compound, symmetry, theory, theoretical gap between filled and empty levels [eV]
In5Al3P2Sb6, Pm, PBE, 0.104